Simulation summary

| Compound | Symmetry | Case | Theory | Remark | Result | experimental value |
|---|---|---|---|---|---|---|
| ZnTe(110) surface | - | 12.7 Å slab | HSE06@PBE | - | E_vac − E_CBM 2.96 eV | ZnTe (cubic, F-43m): electron affinity 3.53 eV (298 K) |
| CaSb2(010) surface | No. 11 | 10.7 Å slab | WC | - | E_vac − E_F 3.79 eV | - |
| InGa2Al3N6(010) surface | No. 8 | 14.4 Å slab | GGA-PBEsol | - | computed minimum direct energy gap 2.145 eV | - |
| Fe4Co(100) surface | No. 12 | 5.7 Å slab | GGA-PBEsol | - | surface energy per unit area 3.07 J/m^2 | - |
| IrPtO4(100) surface | No. 65 | 9.7 Å slab | GGA-PBE | - | average nearest-neighbour interatomic distance 1.994 Å; film thickness measured between the outermost atomic centers 8.898 Å; shortest nearest-neighbor distance 1.969 Å | - |
| Ga2AsN | No. 115 | - | optB88-vdW | - | compression modulus 88 GPa | - |
| hcp Al | No. 194 | neutral aluminum self-interstitial, periodic cell with 48 atoms | GGA-PBE | doubtful | electronic DOS in a window of about ±0.4 eV centered on the Fermi energy 0.432 states/eV per atom | - |
| MnP-type NiSi(001) surface | - | 5.6 Å slab | GGA-PBE | - | surface energy per unit area 1.83 J/m^2 | - |